First-principles data

compound	system	theory	remark	result
a-SiO₂ slab with 4.1 surface OH per nm²	reaction [C7H17NO2Si]H* + HfCl4 → [C7H17NO2Si]HfCl3* + HCl at a full inhibitor layer of (3-aminopropyl)triethoxysilane (bound by APTES + H* → SiC7H18NO2* + C2H6O; 1.4 per nm²), 1.45 nm² cell	rev-vdW-DF2//r²SCAN+rVV10	not checked against measurements; one patch of a glass that a learned potential made; the slab has a lower form	ΔE_rxn (separated reactants → separated products) 0.72 eV
Ru (0001), bare	reaction EtI → C2H4* + I* + H* (in which further bonds part too; EtI = iodoethane), 1.01 nm² cell	rev-vdW-DF2//r²SCAN+rVV10	not checked against measurements; other bonds change too	reaction energy from the separated reactants to the adsorbed products, with the surface annealed -3.39 eV
the reaction CCN* → C2* + N* on Si-terminated PtSi(011) (axes b < a < c)	-	RPBE//rev-vdW-DF2	not checked against measurements; the surface itself rearranges	ΔE_r (each adsorbed species calculated separately) 1.96 eV
Si(100)-(2×1), with one F on each dimer atom	etch step (*Si)2(*SiF)SiF → the surface without it + SiF2(g) (SiF2 leaving, with its neighbour's F), 1.18 nm² cell	r²SCAN+rVV10	this method missed its lab check on desorption; for the first to leave a perfect terrace; other bonds change too	overall reaction energy to the desorbed products 4.92 eV
reaction WCp2* + O* → W(cyclo[CCHCHCHCH])(Cp)* + OH* on W(110)	-	r²SCAN+rVV10//rev-vdW-DF2	this method puts whole depositions too far uphill	ΔE_r (each adsorbed species calculated separately) 0.61 eV
the reaction cyclo[C(C)CHCHCHCH]* → cyclo[C(C)CCHCHCH]* + H* on Ir(111)	-	optB88-vdW//rev-vdW-DF2	not checked against measurements	ΔE_r (each adsorbed species calculated separately) 0.28 eV
the reaction Al(Me-amd)(C2H5)2* → Al(Me-amd)(C2H5)* + C2H5* on Al/Co-terminated CoAl(110)	Me-amd: N,N'-dimethylacetamidinate	rev-vdW-DF2	this method puts whole depositions too far uphill	ΔE_r (each adsorbed species calculated separately) -0.46 eV
otherwise clean Si(001)-(2×1) with one C substituent in the nearest equivalent top site unbonded to the site	reaction SiH2* → SiH* + H* (decomposition of an adsorbed fragment; the group's H moves to a surface Si atom that is two bonds from its site) bridging the two atoms of one dimer (Si and Si), 2.36 nm² cell	rev-vdW-DF2//r²SCAN+rVV10	not checked against measurements	ΔE to the best-site product found -0.34 eV
amorphous Al2O3 with 7.2 OH per nm²	reaction [C6H4N3]* + MoCl5 → Cl* + [C6H4N3]MoCl4 at a full inhibitor layer of benzotriazole (bound by benzotriazole + OH* → C6H4N3* + H2O; 3.6 per nm²), 1.11 nm² cell	r²SCAN+rVV10	not checked against measurements; one patch of a glass that a learned potential made; the slab has a lower form	ΔE_rxn (separated reactants → separated products) 0.64 eV
a-MgSiO₃	reaction Si-O + HF → Si-F + H-O of one molecule with one Si-O bond, at one 1.62 Å bond picked as typical, with the attacked Si bonded to 4 O, and the leaving O to 1 Si and 2 Mg at angles of 98° and 130° to the bond	r²SCAN+rVV10	this method missed its lab check on reaction energies; a learned potential made the glass; other bonds change too; the search is unsure in glasses with a metal	overall reaction energy from the free gas molecule and guest-free glass to the product (negative if downhill) -0.22 eV
a-Hf₂Si₂O₅N₂	reaction Si-O + HF → Si-F + H-O of one molecule with one Si-O bond, at one 1.63 Å bond picked as typical, with the attacked Si bonded to 1 O and 3 N, and the leaving O to 2 Si at an angle of 132° to the bond	rev-vdW-DF2 on r²SCAN+rVV10 geometries	the same calculation in r2SCAN+rVV10 missed its lab check on reaction energies; a learned potential made the glass; the search is unsure in glasses with a metal; the molecule splits at another bond first; the attacked bond doesn't fully break	overall reaction energy from the free gas molecule and guest-free glass to the product (negative if downhill) 0.26 eV
hydrogenated amorphous silicon nitride (a-SiN:H, 20 at.% H, Si₄₄N₆₂H₂₆ supercell)	reaction Si-N + H2 → Si-H + H-N of one molecule with one Si-N bond, lowest found in a search over such bonds	PBE0-D3(BJ) on r²SCAN+rVV10 geometries	the same calculation in r2SCAN+rVV10 missed its lab check on reaction energies; the glass is a bond-switching model	overall reaction energy from the free gas molecule and guest-free glass to the product (negative if downhill) -0.91 eV